1. thermal ALD of CuAl on Al/Cu-terminated η2-CuAl(001) (axes b < c < a) from Cu(P(CH3)3)(acac), then AlH(CH3)2, doses: 10 Pa for 2 s then 100 Pa for 10 s, with 5 s purges, acac: acetylacetonate: a mean-field microkinetic model on r2SCAN+rVV10//rev-vdW-DF2 (worse than guessing on published processes) (remark: this model missed its lab check; growth from the precursor alone may be false; the model has no sink for the precursor's carbon, so any that stays limits growth; saturation is unsure, as dense layers rebuild the surface; the cycles deposit an excess of the co-reactant's metal, off the film's composition, with solid Al2O3 favoured; the co-reactant alone keeps depositing its own metal; not yet steady) net Al growth per cycle at 200 °C 230 atoms/nm², net Cu growth per cycle at 200 °C 2.4 atoms/nm²
2. thermal ALD of CuAl2 on Al/Cu-terminated θ-CuAl2(101) from Cu(P(CH3)3)Cp, then Al(CH3)3, doses: 10 Pa for 2 s then 100 Pa for 10 s, with 5 s purges: a mean-field microkinetic model on optB88-vdW//rev-vdW-DF2 (worse than guessing on published processes) (remark: this model missed its lab check; the precursor already loosens a ligand as it lands; the model has no sink for the precursor's carbon, so any that stays limits growth; saturation is unsure, as dense layers rebuild the surface; unlimited, CVD-like growth from an endless supply of gas, off the film's composition, with solid C favoured; the amount may depend on the film's assumed reach; the co-reactant alone keeps depositing its own metal) net Al growth per cycle at 400 °C 240 atoms/nm², net Cu growth per cycle at 400 °C 37 atoms/nm²